Zr(OSiH₃)₂(OH)-OSiH₃ + HF₂⁻ reaction in water (Zr–O bond breaking, Zr silicate cluster model), 3 additional explicit H₂O, etchant at 1 mol L⁻¹, path starting with binding of the new group at the metal center
functional: LC-ωPBE-D3(BJ)/SMD//B3LYP-D4
remark: this method missed its lab check; includes the metal's uptake of water; the metal may hold too few waters; forms with a further bridge, which can be much lower, were left out
Gibbs free energy of association of the separated reactants into the reactant complex at 25 °C: -31.1 kJ mol⁻¹
Gibbs free energy change from the isolated reactants to the first transition state, where the zirconium–fluorine bond forms and the zirconium–oxygen bond breaks, at 25 °C: 23.2 kJ mol⁻¹
free energy of intermediate 1 (bond not yet cleaved, new ligand other than water bound to the metal) at 25 °C with respect to the separated reactants: -70.4 kJ mol⁻¹
ΔG(TS2) relative to separated reactants at 25 °C, Zr–F forms and Zr–O breaks: -21.4 kJ mol⁻¹
second-intermediate free energy referenced to the free reactants (bond not yet broken, entering group other than water bonded to the metal, 25 °C): -94.9 kJ mol⁻¹
Gibbs free energy of TS3 (H transfer) relative to the separated reactants at 25 °C: -60.3 kJ mol⁻¹

the aqueous cleavage of the Ti-O bond of Ti(OH)3-OTi(OH)3 (a cluster model of TiO2) by HF, 6 further explicit waters, etchant at 1 mol/L, a path on which the metal first binds the new group
functional: ωB97M-V/SMD//B3LYP-D4
remark: this method missed its lab check; includes the metal's uptake of water; the metal may hold too few waters; forms with a further bridge, which can be much lower, were left out
Gibbs free energy of association of the separated reactants into the reactant complex at 25 °C: -25.6 kJ mol⁻¹
ΔG‡(TS1) vs. separated reactants (Ti–F formation, 25 °C): 4.1 kJ mol⁻¹
Gibbs free energy change from the separated reactants to the bond-intact intermediate bearing a new non-water ligand on the metal center at 25 °C: -51.4 kJ mol⁻¹
ΔG‡(TS2) with respect to the separated reactants for Ti–O bond scission at 25 °C: -12.8 kJ mol⁻¹
Gibbs free energy of the product complex relative to the separated reactants at 25 °C: -17.7 kJ mol⁻¹

aqueous-phase HCl attack that cleaves the Hf–O bond of the Hf-silicate model cluster Hf(OSiH₃)₂(OH)-OSiH₃, pathway with the new ligand coordinating to the metal first, 3 additional explicit waters, preformed etchant complex at 1 mol/L
functional: ωB97M-V/SMD//B3LYP-D4
remark: this method missed its lab check; includes the metal's uptake of water; the metal may hold too few waters; forms with a further bridge, which can be much lower, were left out
Gibbs free energy of association of the separated reactants into the reactant complex at 25 °C: -85.7 kJ mol⁻¹
ΔG‡(TS1) vs. separated reactants (Hf–Cl formation, 25 °C): -43.6 kJ mol⁻¹
free energy of intermediate 1 (bond not yet cleaved, new ligand other than water bound to the metal) at 25 °C with respect to the separated reactants: -85.0 kJ mol⁻¹
G_rel of the 2nd TS (2 H transfers, T = 25 °C, zero at isolated reactants): -42.6 kJ mol⁻¹
second-intermediate free energy referenced to the free reactants (bond not yet broken, entering group other than water bonded to the metal, 25 °C): -48.8 kJ mol⁻¹
TS3 free energy vs. free reactants (Hf-O bond rupture, 25 °C): -23.3 kJ mol⁻¹

the aqueous cleavage of the Ge-Ge bond of Ge(OH)2-Ge on an edge of a ten-atom cage cut from germanium and capped with H, as on a (100) face (a cluster model of germanium) by water, 3 further explicit waters, in pure water, direct path with no adduct
functional: PBE0-D3(BJ)/SMD//B3LYP-D4
remark: this method missed its lab check
Gibbs free energy of association of the separated reactants into the reactant complex at 25 °C: 3.6 kJ mol⁻¹
relative Gibbs energy ΔG of the intermediate (bond cleaved, incoming group bound to the central atom, 25 °C, separated reactants as zero): 118.1 kJ mol⁻¹
G_rel of the 2nd TS (H transfer, 25 °C, reference: reactants at infinite separation): 118.9 kJ mol⁻¹
Gibbs free energy of the product complex relative to the separated reactants at 25 °C: 33.0 kJ mol⁻¹

acid hydrolysis of the Ti–O bond in the TiO₂ cluster model Ti(OH)₃-OTi(OH)₃ by aqueous H₃O⁺, 4 extra explicit H2O, [etchant] = 1 M, hydrolysis pathway
functional: r2SCAN-D4/SMD//B3LYP-D4
remark: this method missed its lab check; includes the metal's uptake of water; the metal may hold too few waters; forms with a further bridge, which can be much lower, were left out
Gibbs free energy of association of the separated reactants into the reactant complex at 25 °C: -31.4 kJ mol⁻¹
Gibbs free energy of activation for Ti–O bond cleavage at 25 °C relative to the separated reactants: 23.7 kJ mol⁻¹
Gibbs free energy of the product complex relative to the separated reactants at 25 °C: 8.9 kJ mol⁻¹

the aqueous cleavage of the Si-N bond of Si(OSi(OH)3)(OH)2-NHSiH3 (a cluster model of nitride with silica on it) by H2F3⁻, 3 further explicit waters, etchant at 1 mol/L, associative path
functional: PBE0-D3(BJ)/SMD//B3LYP-D4
remark: this method missed its lab check
Gibbs free energy of association of the separated reactants into the reactant complex at 25 °C: 7.0 kJ mol⁻¹
ΔG‡(TS1) vs. separated reactants (Si–F formation, 25 °C): 36.1 kJ mol⁻¹
free energy ΔG of the reaction intermediate referenced to infinitely separated reactants (adduct, 25 °C): -21.0 kJ mol⁻¹
ΔG‡(TS2) with respect to the separated reactants for Si–N bond scission at 25 °C: -8.9 kJ mol⁻¹
Gibbs free energy of the product complex relative to the separated reactants at 25 °C: -60.9 kJ mol⁻¹

the aqueous cleavage of the Si-O bond of Si(OH)3-OH by HF2⁻, 2 further explicit waters, etchant at 1 mol/L, associative path
functional: ωB97M-V/C-PCM//B3LYP-D4
remark: this method missed its lab check
Gibbs free energy of association of the separated reactants into the reactant complex at 25 °C: 1.2 kJ mol⁻¹
ΔG‡(TS1) vs. separated reactants (Si–F formation, 25 °C): 41.0 kJ mol⁻¹
free energy ΔG of the reaction intermediate referenced to infinitely separated reactants (adduct, 25 °C): 21.0 kJ mol⁻¹
ΔG‡ of the second TS (Si–O scission with H transfer, 25 °C) measured from the separated reactants: 43.2 kJ mol⁻¹
Gibbs free energy of the product complex relative to the separated reactants at 25 °C: -8.0 kJ mol⁻¹

reaction in water in which HF, acting with H₃PO₄, cleaves the Si–O bond of a Si(OH)F₂-OSi(OH)₃ cluster used to model SiO₂, 3 additional explicit water molecules, 1 M preassociated etchant, associative pathway
functional: ωB97M-V/C-PCM//B3LYP-D4
remark: this method missed its lab check
Gibbs free energy of association of the separated reactants into the reactant complex at 25 °C: 20.4 kJ mol⁻¹
G(TS1) − G(separated reactants) for Si–F bond formation with H transfer at 25 °C: 43.2 kJ mol⁻¹
ΔG(INT1, adduct) at 25 °C relative to separated reactants: 13.3 kJ mol⁻¹
Gibbs free energy of the second intermediate (adduct) relative to the separated reactants at 25 °C: 51.3 kJ mol⁻¹
TS3 free energy vs. free reactants (Si-O bond rupture, 25 °C): 50.4 kJ mol⁻¹
Gibbs free energy of the product complex relative to the separated reactants at 25 °C: 41.0 kJ mol⁻¹

aqueous-phase attack of the H₂F₃⁻ ion that cleaves the Si–N bond of Si(OH)F₂-NHSiH₃ (a cluster representing silicon nitride), 3 additional explicit water molecules, 1 M etchant, associative mechanism
functional: ωB97M-V/C-PCM//B3LYP-D4
remark: this method missed its lab check
Gibbs free energy of association of the separated reactants into the reactant complex at 25 °C: 18.4 kJ mol⁻¹
ΔG‡(TS1) vs. separated reactants (Si–F formation, 25 °C): 30.2 kJ mol⁻¹
ΔG(INT1, adduct) at 25 °C relative to separated reactants: 12.6 kJ mol⁻¹
G_rel of the 2nd TS (2 H transfers, T = 25 °C, zero at isolated reactants): 16.9 kJ mol⁻¹
Gibbs free energy of the second intermediate (adduct) relative to the separated reactants at 25 °C: -11.5 kJ mol⁻¹
Gibbs free energy of the product complex relative to the separated reactants at 25 °C: -46.1 kJ mol⁻¹

the aqueous cleavage of the Ge-H bond of Ge(GeH3)3-H (a cluster model of germanium) by NH2O⁻, 3 further explicit waters, etchant at 1 mol/L, direct path with no adduct
functional: ωB97M-V/C-PCM//B3LYP-D4
remark: this method missed its lab check
Gibbs free energy of association of the separated reactants into the reactant complex at 25 °C: 37.1 kJ mol⁻¹
activation free energy ΔG‡ for Ge–H scission with Ge–O bond formation and H transfer at 25 °C (referenced to infinitely separated reactants): 124.0 kJ mol⁻¹
Gibbs free energy of the product complex relative to the separated reactants at 25 °C: 31.2 kJ mol⁻¹

the aqueous cleavage of the Ge-Si bond of GeH3-SiH3 (a cluster model of SiGe) by acid hydrolysis with H3O⁺, 3 further explicit waters, etchant at 1 mol/L, direct path with no adduct
functional: LC-ωPBE-D3(BJ)/SMD//B3LYP-D4
remark: this method missed its lab check
Gibbs free energy of association of the separated reactants into the reactant complex at 25 °C: 31.6 kJ mol⁻¹
G(TS) − G(separated reactants) for Ge–O bond making, Ge–Si bond breaking and 2 H transfers at 25 °C: 209.6 kJ mol⁻¹
Gibbs free energy of the product complex relative to the separated reactants at 25 °C: 31.6 kJ mol⁻¹

aqueous Si(GeH₃)(OH)₂-GeH₃ + F⁻ reaction (Si–Ge cleavage, SiGe cluster model), no further explicit waters, etchant at 1 mol/L, associative path
functional: PBE0-D3(BJ)/SMD//B3LYP-D4
remark: this method missed its lab check; with so few waters the separated reactants lie too high, so the etchant seems too reactive
Gibbs free energy of association of the separated reactants into the reactant complex at 25 °C: -44.0 kJ mol⁻¹
ΔG‡(TS1) vs. separated reactants (Si–F formation, 25 °C): -16.2 kJ mol⁻¹
ΔG(INT1, adduct) at 25 °C relative to separated reactants: -53.2 kJ mol⁻¹
relative Gibbs energy ΔG of INT2 (bond cleaved, incoming group bound to the central atom, 25 °C, separated reactants as zero): -67.6 kJ mol⁻¹
Gibbs free energy of TS3 (H transfer) relative to the separated reactants at 25 °C: -56.8 kJ mol⁻¹
Gibbs free energy of the product complex relative to the separated reactants at 25 °C: -111.7 kJ mol⁻¹

aqueous cleavage of the Ge-Ge bond of GeH3-GeH3 (a cluster model of germanium) by F⁻ with NH4⁺, extra explicit H2O: 3, etchant: 1 mol/L, preassociated, pathway: direct, no adduct
functional: r2SCAN-D4/SMD//B3LYP-D4
remark: this method missed its lab check
Gibbs free energy of association of the separated reactants into the reactant complex at 25 °C: 29.9 kJ mol⁻¹
Gibbs energy of the first intermediate relative to the separated reactants, with the bond broken and a new group on the center, 25 °C: 135.0 kJ mol⁻¹
relative Gibbs energy ΔG of INT2 (bond cleaved, incoming group bound to the central atom, 25 °C, separated reactants as zero): 138.4 kJ mol⁻¹
Gibbs free energy of TS3 (H transfer) relative to the separated reactants at 25 °C: 139.0 kJ mol⁻¹
Gibbs free energy of the product complex relative to the separated reactants at 25 °C: 63.9 kJ mol⁻¹

aqueous cleavage of the Si-As bond of SiF3-AsH2 (a cluster model of arsenic-doped silicon) by water, model with 3 extra explicit waters, reacting associatively in pure water
functional: PBE0-D3(BJ)/SMD//B3LYP-D4
remark: this method missed its lab check
Gibbs free energy of association of the separated reactants into the reactant complex at 25 °C: 31.8 kJ mol⁻¹
ΔG(INT1, adduct) at 25 °C relative to separated reactants: 17.1 kJ mol⁻¹
Gibbs free energy of the second intermediate (adduct) relative to the separated reactants at 25 °C: 15.1 kJ mol⁻¹
free energy of TS3 with respect to the isolated reactants at 25 °C for Si–As bond cleavage with 2 hydrogen transfers: 44.0 kJ mol⁻¹
Gibbs free energy of the product complex relative to the separated reactants at 25 °C: -47.6 kJ mol⁻¹

aqueous cleavage of the Si-O bond of Si(OSi(OH)3)(OH)2-OSi(OH)3 (a cluster model of SiO2) by water (helped by H3PO4), 3 additional explicit water molecules, 1 M etchant, associative mechanism
functional: LC-ωPBE-D3(BJ)/SMD//B3LYP-D4
remark: this method missed its lab check
Gibbs free energy of association of the separated reactants into the reactant complex at 25 °C: 5.5 kJ mol⁻¹
free energy ΔG of the reaction intermediate referenced to infinitely separated reactants (adduct, 25 °C): 51.8 kJ mol⁻¹
Gibbs free energy of TS2 (Si–O bond cleavage with 2 H transfers) relative to the separated reactants at 25 °C: 73.1 kJ mol⁻¹
Gibbs free energy of the product complex relative to the separated reactants at 25 °C: 18.0 kJ mol⁻¹

aqueous cleavage of the Zn-O bond of Zn(OH)(H2O)2-OZn(OH)(H2O)2 (a cluster model of an oxide of In, Ga, Zn or Sn, such as IGZO or ITO) by Cl⁻, 3 additional explicit H₂O, etchant at 1 mol L⁻¹, path starting with binding of the new group at the metal center
functional: PBE0-D3(BJ)/SMD//B3LYP-D4
remark: this method missed its lab check; includes the metal's uptake of water; the metal may hold too few waters; forms with a further bridge, which can be much lower, were left out
Gibbs free energy of association of the separated reactants into the reactant complex at 25 °C: -19.5 kJ mol⁻¹
Gibbs free energy change from the separated reactants to the bond-intact intermediate bearing a new non-water ligand on the metal center at 25 °C: -43.3 kJ mol⁻¹